* HfZrO4 in Pc, W on Hf's site next to interstitial O, polar orthorhombic phase, Hf and Zr in alternate (001) planes, charge -1, spin 1/2, about C1 symmetry, nucleus: W with 7 O at 1.85 to 2.24 Å, part of the defect and with the most spin: HSE06 (remark: transition-metal guests' couplings missed their lab check; the orbital term is left out, and may be large; the isotropic part lacks core polarization; in a test radical the isotropic part was over 25% off the all-electron value) anisotropic ¹⁸³W hyperfine coupling constant b (A∥ = a + 2b) -34.4 MHz